Simulation summary

formula & symmetry & functional & result \\
\hline
Sr$_{2}$Au$_{3}$ZnGe$_{4}$ & P$\bar{4}$m2, No. 115 & r²SCAN & number of 4p electrons per germanium atom in filled states 3.3; mean energy of the filled germanium 4p states measured from the Fermi level -3.11 eV \\
AgZn$_{6}$Ga$_{2}$ & Immm, No. 71 & r²SCAN & number of 4d electrons per silver atom in filled states 9.8; mean energy of the filled silver 4d states measured from the Fermi level -5.67 eV; number of 3d electrons per zinc atom in filled states 10; mean energy of the filled zinc 3d states measured from the Fermi level -7.80 eV; number of 4s electrons per gallium atom in filled states 1.6; mean energy of the filled gallium 4s states measured from the Fermi level -6.82 eV \\
SrCu$_{9}$Si$_{2}$ & I4$_{1}$/amd, No. 141 & r²SCAN & number of 3d electrons per copper atom in filled states 9.8; mean energy of the filled copper 3d states measured from the Fermi level -3.24 eV; number of 3p electrons per silicon atom in filled states 3.6; mean energy of the filled silicon 3p states measured from the Fermi level -4.00 eV \\
(NH$_{4}$)$_{2}$CrF$_{5}$·6H$_{2}$O & P$\bar{3}$c1, No. 165 & r2SCAN+U+rVV10 & number of 2p electrons per oxygen atom in filled states 5.0; oxygen 2p band centre (filled states only, valence band top at zero) -4.12 eV; number of 2p electrons per fluorine atom in filled states 5.7; fluorine 2p band centre (filled states only, valence band top at zero) -2.29 eV \\
RbNaTl2Br8 & I-4 & r2SCAN+rVV10 & number of 4p electrons per rubidium atom in filled states 6.0; rubidium 4p band centre (filled states only, valence band top at zero) -8.78 eV; number of 6s electrons per thallium atom in filled states 1.1; thallium 6s band centre (filled states only, valence band top at zero) -5.69 eV; number of 6p electrons per thallium atom in filled states 1.4; number of 4p electrons per bromine atom in filled states 5.4 \\
BaNiIrGa & R3m, No. 160 & r²SCAN & number of 4s electrons per gallium atom in filled states 1.4; mean energy of the filled gallium 4s states measured from the Fermi level -7.02 eV; number of 4p electrons per gallium atom in filled states 2.6; mean energy of the filled gallium 4p states measured from the Fermi level -3.25 eV \\
Ti$_{6}$MnGe$_{2}$ & P$\bar{6}$2m, No. 189 & r²SCAN & number of 4p electrons per germanium atom in filled states 3.3; mean energy of the filled germanium 4p states measured from the Fermi level -2.90 eV \\
KYCrCl$_{6}$ & C2/c, No. 15 & r2SCAN+U+rVV10 & number of 3p electrons per potassium atom in filled states 6.0; potassium 3p band centre (filled states only, valence band top at zero) -13.29 eV; number of 4d electrons per yttrium atom in filled states 1.6; number of 3d electrons per chromium atom in filled states 4.6; chromium 3d band centre (filled states only, valence band top at zero) -1.98 eV; number of 3p electrons per chlorine atom in filled states 5.5 \\
La$_{3}$V$_{2}$N$_{6}$ & I4/mmm, No. 139 & r²SCAN & number of 2p electrons per nitrogen atom in filled states 4.0; mean energy of the filled nitrogen 2p states measured from the Fermi level -3.76 eV \\
FeRh$_{6}$Cu & P4/mmm, No. 123 & r²SCAN & number of 3d electrons per iron atom in filled states 6.4; mean energy of the filled iron 3d states measured from the Fermi level -3.54 eV; number of 4d electrons per rhodium atom in filled states 8.3; mean energy of the filled rhodium 4d states measured from the Fermi level -2.80 eV; number of 3d electrons per copper atom in filled states 9.7; mean energy of the filled copper 3d states measured from the Fermi level -2.72 eV \\
CrCoRuSi & F$\bar{4}$3m, No. 216 & r²SCAN & number of 3d electrons per chromium atom in filled states 5.0; mean energy of the filled chromium 3d states measured from the Fermi level -2.28 eV; number of 3d electrons per cobalt atom in filled states 7.9; mean energy of the filled cobalt 3d states measured from the Fermi level -2.23 eV; number of 4d electrons per ruthenium atom in filled states 7.5; mean energy of the filled ruthenium 4d states measured from the Fermi level -3.35 eV \\
Sc$_{2}$Ni$_{17}$ & R$\bar{3}$m, No. 166 & r²SCAN & number of 3d electrons per scandium atom in filled states 1.8; mean energy of the filled scandium 3d states measured from the Fermi level -2.55 eV; number of 3d electrons per nickel atom in filled states 8.8; mean energy of the filled nickel 3d states measured from the Fermi level -2.21 eV \\
Sr$_{2}$Cu$_{3}$In & Fmmm, No. 69 & r²SCAN & number of 3d electrons per copper atom in filled states 9.8; mean energy of the filled copper 3d states measured from the Fermi level -2.83 eV; number of 5s electrons per indium atom in filled states 1.6; mean energy of the filled indium 5s states measured from the Fermi level -5.52 eV; number of 5p electrons per indium atom in filled states 3.0; mean energy of the filled indium 5p states measured from the Fermi level -1.70 eV \\
La$_{2}$Pt$_{3}$AgSn$_{4}$ & P$\bar{4}$m2, No. 115 & r²SCAN & number of 4d electrons per silver atom in filled states 9.7; mean energy of the filled silver 4d states measured from the Fermi level -5.33 eV; number of 5s electrons per tin atom in filled states 1.4; mean energy of the filled tin 5s states measured from the Fermi level -7.90 eV; number of 5p electrons per tin atom in filled states 2.8; mean energy of the filled tin 5p states measured from the Fermi level -3.24 eV \\
Cs$_{3}$NaTc$_{2}$O$_{8}$ & C2/m, No. 12 & r²SCAN & number of 5p electrons per cesium atom in filled states 5.9; cesium 5p band centre (filled states only, valence band top at zero) -9.04 eV; number of 4d electrons per technetium atom in filled states 4.5; technetium 4d band centre (filled states only, valence band top at zero) -6.50 eV; number of 2p electrons per oxygen atom in filled states 4.9; oxygen 2p band centre (filled states only, valence band top at zero) -4.70 eV \\
LaNiRh$_{4}$Sn$_{2}$ & R$\bar{3}$m, No. 166 & r²SCAN & number of 5d electrons per lanthanum atom in filled states 2.1; mean energy of the filled lanthanum 5d states measured from the Fermi level -2.34 eV; number of 4f electrons per lanthanum atom in filled states 0.2; mean energy of the filled lanthanum 4f states measured from the Fermi level -1.68 eV; number of 3d electrons per nickel atom in filled states 8.7; mean energy of the filled nickel 3d states measured from the Fermi level -1.89 eV \\
RhCs2Cl2F4 & I4/mmm & r²SCAN & number of 5p electrons per cesium atom in filled states 6.0; cesium 5p band centre (filled states only, valence band top at zero) -6.33 eV; number of 4d electrons per rhodium atom in filled states 6.8; rhodium 4d band centre (filled states only, valence band top at zero) -3.25 eV; number of 3p electrons per chlorine atom in filled states 5.5; chlorine 3p band centre (filled states only, valence band top at zero) -1.63 eV \\
TiNb$_{3}$ & P4/mmm, No. 123 & r²SCAN & number of 3d electrons per titanium atom in filled states 2.8; mean energy of the filled titanium 3d states measured from the Fermi level -1.25 eV; number of 4d electrons per niobium atom in filled states 4.3; mean energy of the filled niobium 4d states measured from the Fermi level -1.64 eV \\
C$_{11}$H$_{11}$BrN$_{2}$O$_{2}$S & P$\bar{1}$, No. 2 & r2SCAN+rVV10 & number of 2p electrons per nitrogen atom in filled states 3.8; nitrogen 2p band centre (filled states only, valence band top at zero) -5.33 eV; number of 3p electrons per sulfur atom in filled states 3.8; sulfur 3p band centre (filled states only, valence band top at zero) -4.22 eV; number of 4p electrons per bromine atom in filled states 5.0; bromine 4p band centre (filled states only, valence band top at zero) -3.56 eV \\
K$_{3}$PaGe$_{2}$Te$_{6}$ & C2/m, No. 12 & r2SCAN+rVV10 & number of 3p electrons per potassium atom in filled states 6.0; potassium 3p band centre (filled states only, valence band top at zero) -13.92 eV; number of 6d electrons per protactinium atom in filled states 2.9; number of 5f electrons per protactinium atom in filled states 1.7; protactinium 5f band centre (filled states only, valence band top at zero) -0.83 eV; number of 4s electrons per germanium atom in filled states 1.9 \\
Ag$_{2}$In$_{3}$Ga$_{9}$ & Immm, No. 71 & r²SCAN & number of 4s electrons per gallium atom in filled states 1.2; mean energy of the filled gallium 4s states measured from the Fermi level -5.94 eV; number of 4p electrons per gallium atom in filled states 2.0; mean energy of the filled gallium 4p states measured from the Fermi level -3.83 eV \\
Ag3BiS3 & R-3 & r²SCAN & number of 4d electrons per silver atom in filled states 9.8; silver 4d band centre (filled states only, valence band top at zero) -3.45 eV; number of 6s electrons per bismuth atom in filled states 2.0; bismuth 6s band centre (filled states only, valence band top at zero) -10.32 eV; number of 6p electrons per bismuth atom in filled states 2.1; number of 3p electrons per sulfur atom in filled states 4.9 \\
Sc$_{2}$HfCo$_{2}$ & Cmmm, No. 65 & r²SCAN & number of 3d electrons per scandium atom in filled states 1.9; mean energy of the filled scandium 3d states measured from the Fermi level -1.48 eV; number of 5d electrons per hafnium atom in filled states 3.2; mean energy of the filled hafnium 5d states measured from the Fermi level -2.69 eV; number of 3d electrons per cobalt atom in filled states 7.8; mean energy of the filled cobalt 3d states measured from the Fermi level -2.25 eV \\
TaPtSe$_{5}$ & Cmcm, No. 63 & r2SCAN+rVV10 & number of 5d electrons per platinum atom in filled states 8.5; mean energy of the filled platinum 5d states measured from the Fermi level -3.83 eV; number of 5d electrons per tantalum atom in filled states 3.7; number of 4p electrons per selenium atom in filled states 4.3; mean energy of the filled selenium 4p states measured from the Fermi level -3.16 eV \\
Pd3Au4Al4 & Immm & r²SCAN & number of 4d electrons per palladium atom in filled states 9.4; mean energy of the filled palladium 4d states measured from the Fermi level -3.41 eV; number of 5d electrons per gold atom in filled states 9.6; mean energy of the filled gold 5d states measured from the Fermi level -5.15 eV; number of 3p electrons per aluminum atom in filled states 2.3; mean energy of the filled aluminum 3p states measured from the Fermi level -4.15 eV \\
C$_{13}$H$_{12}$ClNO$_{2}$ & P$\bar{1}$, No. 2 & r2SCAN+rVV10 & number of 2p electrons per nitrogen atom in filled states 3.5; nitrogen 2p band centre (filled states only, valence band top at zero) -3.46 eV; number of 3p electrons per chlorine atom in filled states 5.1; chlorine 3p band centre (filled states only, valence band top at zero) -3.11 eV \\
TiV$_{2}$Fe$_{3}$ & P4/mmm, No. 123 & r²SCAN & number of 3d electrons per titanium atom in filled states 2.9; mean energy of the filled titanium 3d states measured from the Fermi level -2.10 eV; number of 3d electrons per vanadium atom in filled states 3.9; mean energy of the filled vanadium 3d states measured from the Fermi level -2.41 eV; number of 3d electrons per iron atom in filled states 6.8; mean energy of the filled iron 3d states measured from the Fermi level -2.78 eV \\
Ga27As25N2 & R3m & r²SCAN & number of 4s electrons per gallium atom in filled states 1.0; mean energy of the filled gallium 4s states measured from the Fermi level -7.09 eV; number of 4p electrons per gallium atom in filled states 1.7; mean energy of the filled gallium 4p states measured from the Fermi level -4.20 eV; number of 4s electrons per arsenic atom in filled states 1.4; mean energy of the filled arsenic 4s states measured from the Fermi level -11.05 eV \\
Ag$_{6}$AuBi & P$\bar{6}$m2, No. 187 & r²SCAN & number of 6p electrons per bismuth atom in filled states 3.8; mean energy of the filled bismuth 6p states measured from the Fermi level -3.53 eV \\
Ba$_{3}$RhBi & Pm$\bar{3}$m, No. 221 & r2SCAN+rVV10 & number of 5p electrons per barium atom in filled states 5.9; mean energy of the filled barium 5p states measured from the Fermi level -14.01 eV; number of 4d electrons per rhodium atom in filled states 9.1; mean energy of the filled rhodium 4d states measured from the Fermi level -2.35 eV; number of 6s electrons per bismuth atom in filled states 1.9; mean energy of the filled bismuth 6s states measured from the Fermi level -9.95 eV \\
CuCdZnF$_{6}$ & C2/c, No. 15 & r2SCAN+U & number of 3d electrons per copper atom in filled states 9.1; copper 3d band centre (filled states only, valence band top at zero) -2.99 eV; number of 4d electrons per cadmium atom in filled states 10; cadmium 4d band centre (filled states only, valence band top at zero) -5.71 eV; number of 3d electrons per zinc atom in filled states 10; zinc 3d band centre (filled states only, valence band top at zero) -3.33 eV \\
Sr3Ce2HfP6 & C2/m & r2SCAN+rVV10 & number of 5d electrons per cerium atom in filled states 2.3; number of 4f electrons per cerium atom in filled states 1.0; cerium 4f band centre (filled states only, valence band top at zero) -0.63 eV; number of 5d electrons per hafnium atom in filled states 2.7; number of 3p electrons per phosphorus atom in filled states 4.2; phosphorus 3p band centre (filled states only, valence band top at zero) -1.53 eV \\